DFT results

a single Cu adatom on two layers of pseudomorphic Al on Ru(0001) / transition-state theory on PBEsol with r2SCAN+rVV10's prefactor (remark: not checked against measurements; the adatom is metastable, as it's lower once it enters or rearranges the surface; the added element's arrangement is assumed; the prefactor is assumed, and may be tenfold off; only a scale, as the barrier is under 3 kT) / rate per path of exchange with a surface atom (25 °C): 2.4e+12 s⁻¹ / rate per path of exchange with a surface atom (100 °C): 2.4e+12 s⁻¹ / rate per path of exchange with a surface atom (250 °C): 2.5e+12 s⁻¹ / rate per path of exchange with a surface atom (400 °C): 2.5e+12 s⁻¹
single tungsten adatom on Cu(100) whose surface layer is a quarter Pd / transition-state theory on r2SCAN+rVV10 (remark: not checked against measurements; functionals disagree on its spin; the added element's arrangement is assumed; the prefactor is assumed, and may be tenfold off) / rate per path of exchange with a surface atom (25 °C): 410000 s⁻¹ / rate per path of exchange with a surface atom (100 °C): 9.9e+06 s⁻¹ / rate per path of exchange with a surface atom (250 °C): 3.7e+08 s⁻¹ / rate per path of exchange with a surface atom (400 °C): 2.7e+09 s⁻¹